DFT results

Q: What does PBEsol+DMFT give for the Fe-Co-Zn compound Fe4CoZn5 [P4/mmm, #123] (in the Fe4CoAl5 lattice)?
A: The largest local d moment surviving at long times in the paramagnet is 1.656 Bohr magnetons, the largest equal-time local magnetic moment of any d shell is 2.173 Bohr magnetons and the m*/m_band is 3.516.

Task: estimate the AM05 result for CuMoO4-III (ε_biax = -1% in the (001) plane).
Answer: density of electronic states g(E) within roughly 0.4 eV on either side of the Fermi level 0.409 states/eV per atom and highest spin magnetic moment among all atomic sites 0.001 Bohr magnetons

Q: What does r²SCAN give for MnFeB8 [P2/m]?
A: The speed of sound (longitudinal, polycrystalline) is 11.45 km/s, the aggregate shear-wave velocity V_S is 7.210 km/s and the Debye temperature from elastic constants is 1226 K.

Task: estimate the r²SCAN result for the Pd-Ni-Au-Sn compound Pd4NiAuSn2 [Pmmm, #47] (in the Pd4NiCuSn2 lattice).
Answer: nearest-neighbor distance averaged over all atoms 2.727 Å and mean Au-site bond distance (CN = 12) 2.771 Å

Task: estimate the r²SCAN result for Co2PtCu4Al3 [P3m1].
Answer: mean atomic volume 14.3 Å3/atom

Q: What does HSE give for NaSrGeNbO6 [F-43m, #216]?
A: The enthalpy of formation is -2.50 eV per atom.

Q: What does r²SCAN give for Ta4Co7Ag [R-3m] (-3% uniaxial strain along [1-100])?
A: The density of electronic states g(E) within roughly 0.4 eV on either side of the Fermi level is 1.025 states/eV per atom, the spin polarization P close to the Fermi level is -1.24 %, the highest spin magnetic moment among all atomic sites is 1.669 Bohr magnetons, the energy relative to the unstrained structure is 8.533 meV per atom and the longitudinal stress in uniaxial tension (+) or compression (−) is -7.171 GPa.

Task: estimate the N12-SX result for the barium iron oxide Ba2Fe13O22 [Cmce, #64].
Answer: net magnetization 1.62 μ_B/atom

Q: What does WC give for Zr6Ge2N [P-31m, #162]?
A: The density of electronic states g(E) within roughly 0.2 eV on either side of the Fermi level is 0.825 states/eV per atom.

Q: What does GGA-PBEsol give for Cu2CdSiS2Se2 [C2]?
A: The mean atomic volume is 20.2 Å3/atom.

Q: What does r²SCAN give for SnAs2O7 [P63/m]?
A: The direction-averaged hole mass m_h (harmonic mean) is 2.519 mₑ.

Task: estimate the GGA-PBEsol result for CrGeF4 [C2/c, #15] (remark: not the ground state; without LO-TO splitting).
Answer: top zone-centre optical mode 469 cm⁻¹